Computed values

Mo1 O3 in R3c, wavelength: 193 by HSE06 with independent particles, at long wavelengths -> static refractive index (HSE06, independent-particle approximation) 2.28, Δn(ω→0) (IPA on HSE06 bands) 0.292; vs measured: Mo1 O3 (Pnma): refractive index 2.3